Simulation summary

MnBeZn2O4 (I-42m) by HSE06 => volume 10.7 Å³ per atom
monoclinic CdBe3S2Te2 (Pm) by HSE06 => volume 20.9 Å³ per atom